| Crystal | Symmetry | Theory | Remark | ΔH_mix relative to NbPt₂ (Immm) and NbNi₂ (Immm) [meV per atom] |
|---|---|---|---|---|
| monoclinic NbNiPt | #15 | optB88-vdW | doubtful: it includes the strain energy of another functional's geometry | -10.34 |